First-principles data

When NO(ads) on Ru(0001) at a preadsorbed 1,5-COD coverage of 1.3 nm⁻² (1.59 nm² cell, cod: 1,5-cyclooctadiene) is calculated with rev-vdW-DF2, the shortest bond from adsorbate N to surface Ru is 2.02 Å and the N-O bond length within the adsorbate is 1.24 Å.